Simulation summary

crystal & space group & theory & average on-site force constant of Mn [N/m] & average on-site force constant of In [N/m] & average on-site force constant of F [N/m] \\
\hline
MnIn2F6 & P-1 & r2SCAN+U & 156 & 195 & 89 \\